Relaxed structures from a DFT study of O3 adsorbed on bare Cu2O(111)

They can include metastable forms and reference structures, such as a clean host or a free molecule. Learned potentials proposed many of the starting structures, and made any amorphous part.

A slab (64 Cu and 32 O atoms), relaxed in r2SCAN+rVV10 with the first 48 atoms held:
96
Lattice="11.9648 0 0 -5.9824 10.3618 0 0 0 26" pbc="T T F"
O 3.5 1.739 5
O 9.482 1.739 5
O 0.509 6.92 5
O 6.491 6.92 5
Cu -1.04 2.603 5.627
Cu 4.942 2.603 5.627
Cu -4.031 7.784 5.627
Cu 1.951 7.784 5.627
Cu 3.378 0.077 5.687
Cu 9.361 0.077 5.687
Cu 2.124 2.662 5.716
Cu 8.107 2.662 5.716
Cu 0.387 5.258 5.687
Cu 6.369 5.258 5.687
Cu -0.867 7.843 5.716
Cu 5.116 7.843 5.716
O 0.505 3.472 6.111
O 6.487 3.472 6.111
O -2.486 8.653 6.111
O 3.496 8.653 6.111
Cu -2.011 4.684 6.224
Cu 3.971 4.684 6.224
Cu -5.002 9.865 6.224
Cu 0.98 9.865 6.224
O -0.15 0.395 7.472
O 5.833 0.395 7.472
O -3.141 5.576 7.472
O 2.841 5.576 7.472
Cu 0.05 3.676 7.914
Cu 6.032 3.676 7.914
Cu -2.941 8.857 7.914
Cu 3.041 8.857 7.914
Cu 1.334 1.229 8.211
Cu 4.325 1.218 8.158
Cu 7.316 1.229 8.211
Cu 10.307 1.218 8.158
Cu -1.658 6.41 8.211
Cu 1.334 6.399 8.158
Cu 4.325 6.41 8.211
Cu 7.316 6.399 8.158
Cu 2.772 3.872 8.253
Cu 8.754 3.872 8.253
Cu -0.219 9.053 8.253
Cu 5.763 9.053 8.253
O 2.842 2.11 8.836
O 8.824 2.11 8.836
O -0.149 7.291 8.836
O 5.833 7.291 8.836
O -0.264 3.783 9.727
O 5.759 3.775 9.746
O 2.754 8.911 9.741
O -3.256 8.969 9.738
Cu 1.27 4.703 10.247
Cu -1.753 4.737 10.28
Cu -1.738 9.848 10.335
Cu -4.771 9.894 10.287
Cu 1.28 9.881 10.312
Cu 5.759 2.044 10.432
Cu -0.25 2.055 10.404
Cu 4.282 4.662 10.43
Cu 7.244 4.677 10.417
Cu 2.769 7.19 10.448
Cu -3.203 7.25 10.441
Cu 4.246 9.77 10.432
Cu 2.839 1.829 10.671
Cu 8.713 1.845 10.665
Cu -0.188 6.933 10.666
Cu 5.836 7.139 10.667
O 5.741 0.305 11.064
O 11.684 0.339 11.099
O 2.758 5.463 11.114
O 8.742 5.534 11.123
Cu 2.382 4.033 12.311
Cu -0.128 9.188 12.259
Cu 9.084 4.138 12.372
O -0.176 6.246 12.432
O 2.908 1.35 12.486
O 8.592 1.417 12.48
O 5.881 6.987 12.51
Cu -5.567 9.791 12.624
Cu 4.308 2.513 12.804
Cu 7.178 2.552 12.801
Cu 5.821 5.163 12.768
Cu 4.259 7.806 12.809
Cu 2.51 9.968 12.826
Cu -0.199 4.443 12.888
Cu -1.564 7.345 12.947
Cu 1.256 7.329 12.879
Cu 1.286 2.046 13.001
Cu 10.202 2.138 12.986
Cu 7.485 7.697 13.02
Cu -3.048 9.933 12.973
O 5.73 3.468 13.356
O 2.649 8.295 13.466
O -0.222 2.789 13.638
O -2.913 8.278 13.681
